Calculated properties

amorphous InGaZnO4 of low density (5.24 g/cm³), O atom (neighbours Ga at 1.84 Å (which has 4 O), In at 2.11 Å (5 O), In at 2.12 Å (4 O); 2.98 Å from the defect) at an O vacancy (charge +2; the missing O was bonded to 2 In and 2 Zn; nearest metals Zn at 2.3 Å, In at 2.5 Å, Zn at 3.1 Å, Ga at 3.3 Å and In at 3.3 Å) by r2SCAN ΔSCF (remark: not checked against measurements; a learned potential made the glass; without the cell's charged background, about 0.2 eV higher per unit of positive charge) => O 1s binding energy relative to the average for oxygen in the defect-free film 0.76 eV